Computed values

| Crystal | Symmetry | System | Method | Remark | Result |
|---|---|---|---|---|---|
| GaAlSeS | P-3m1 | Ga_Al^0 center, 32-atom supercell, elemental reference states | PBEsol+D3(BJ) | doubtful: it includes the strain energy of another functional's geometry | defect formation energy 0.15 eV |
| GeS2 | Fdd2 | Mg_Ge center (site 1 of 2), on 1 of 12 sublattice sites | DFT (LDA) | doubtful: it includes the strain energy of another functional's geometry | substitution energy 0.70 eV |
| IrRhCoAl3 | P4mm | (110) surface, 8.3 Å film | DFT (r2SCAN) | - | calculated band gap 0.00 eV |
| YHBrI | P-3m1 | 2D sheet, 1-layer-thick film | r2SCAN+rVV10 | doubtful | ionization potential 6.40 eV |
| Sr2MgZn | Fm-3m | - | hybrid DFT (HSE06) | - | calculated band gap 0.00 eV |
| MnSn4Te2Se3 | Cm | - | DFT (r2SCAN) | - | volume 28.3 Å³ per atom |
| Y4GaTeSe2 | P2/m | Se_Ga^0 center, 32-atom host supercell | hybrid DFT (HSE06) | - | density of states within about 0.4 eV of the Fermi level 0.302 states/eV per atom |
| orthorhombic NiGe (001) surface | Pnma | t_film = 8.6 Å | DFT (r2SCAN) | - | density of states within about 0.2 eV of the Fermi level 0.445 states/eV per atom |